Calculated properties

Within PBEsol+D3(BJ), tetragonal H5InK2 (P4/mmm) is found to have a compression modulus of 20 GPa.
Within MACE-MPA-0 (machine-learned potential), tetragonal Ba2H5Ir (I4mm) is found to have a compression modulus of 35 GPa.
Within PET-MAD-S 1.6 (machine-learned potential), tetragonal Al2As2GaP (I-4m2) is found to have a compression modulus of 70 GPa.
hexagonal AlRuTa (P-62m) was studied in SevenNet-0 (machine-learned potential), where its compression modulus equals 185 GPa.
Within MACE-MPA-0 (machine-learned potential), tetragonal AsCa4ClSSe (I-4m2) is found to have a compression modulus of 47 GPa.
rhombohedral BaLa2O6Sn (R3) was studied in GGA-PBEsol, where its compression modulus equals 101 GPa.
hexagonal Al3Hf2Nb2 (P6/mmm) was studied in GGA-PBEsol, where its compression modulus equals 140 GPa.
In3BP3Sb (Amm2) was studied in GGA-PBEsol, where its compression modulus equals 70 GPa.
cubic FeNi3S4 (P-43m) was studied in GGA-PBEsol, where its compression modulus equals 55 GPa.
Within HSE, Sn3Si7 (I-4m2) is found to have a compression modulus of 76 GPa.
Within HSEsol, monoclinic CdLiNaO2 (C2/m) is found to have a compression modulus of 58 GPa.
tetragonal CsLiO (P4/nmm) was studied in GGA-PBEsol, where its compression modulus equals 16 GPa.
Within GGA-PBEsol, monoclinic HfP6Sc3Zr2 (C2/m) is found to have a compression modulus of 125 GPa.
orthorhombic AsCdMn2N (Cmcm) was studied in SevenNet-l3i5 (machine-learned potential) (remark: doubtful: it relaxed to a cell whose proportions differ from the given one's by over 8%), where its compression modulus equals 57 GPa.
Within HSE, trigonal Ba3O9Sn2Ti (P-3m1) is found to have a compression modulus of 168 GPa.
orthorhombic Al3TaTi2 (Pmmm) was studied in MACE-MPA-0 (machine-learned potential), where its compression modulus equals 146 GPa.
monoclinic Ge2P3SbZn2 (C2) was studied in GGA-PBEsol, where its compression modulus equals 73 GPa.
Within GGA-PBEsol, rhombohedral AlIn2N4Sc (R3m) is found to have a compression modulus of 204 GPa.
orthorhombic Al3Si3Y2 (Pmmm) was studied in HSE, where its compression modulus equals 82 GPa.
Within GGA-PBEsol, cubic Ca2CuPd (Fm-3m) is found to have a compression modulus of 53 GPa.
trigonal Cl6InRbSn (P312) was studied in r²SCAN, where its compression modulus equals 14 GPa.
Within HSE, VNbWC3 (I4mm) is found to have a compression modulus of 338 GPa.
LaIn2Al (P4/mmm) was studied in GGA-PBEsol, where its compression modulus equals 61 GPa.
hexagonal BaIn2P2 (P63/mmc) was studied in GGA-PBEsol, where its compression modulus equals 53 GPa.
hexagonal CNbSnTi (P-6m2) was studied in GGA-PBEsol, where its compression modulus equals 166 GPa.
rhombohedral Al6Cu2Nb3Ti (R3m) was studied in PET-OMat-S (machine-learned potential), where its compression modulus equals 137 GPa.
LiCo2P2 (I4/mmm) was studied in SevenNet-l3i5 (machine-learned potential), where its compression modulus equals 128 GPa.
Within GGA-PBEsol, BaPtZn (P63/mmc) is found to have a compression modulus of 60 GPa.
Within GGA-PBEsol, monoclinic Al4GeO8 (C2/m) is found to have a compression modulus of 180 GPa.
trigonal CaCdI6Sr (P312) was studied in rVV10, where its compression modulus equals 16 GPa.
Within PET-OMat-S+D3(BJ) (machine-learned potential), orthorhombic As2CaMgSr (Cmc21) is found to have a compression modulus of 45 GPa.
monoclinic Al3As4Ga5P3Sb (Pm) was studied in GGA-PBEsol, where its compression modulus equals 72 GPa.